DFT results

crystal; case; method; remark; segregation energy from the same sort of site in bulk TiSi2 (negative if bound) (most stable site) [eV]
Ta substituting for Ti at the (113) twin boundary in C54 TiSi2; 1.4 solute atoms per nm², with a the shortest axis and c the longest; RPBE; "not checked against measurements; the solute's site lies off the boundary plane"; 0.11